| Formula | Space group | System | Method | Surface energy [J/m2] |
|---|---|---|---|---|
| Sc2NbSi2 (101) surface | P4/mbm | 13.0 Å thick film | GGA-PBEsol | 2.11 |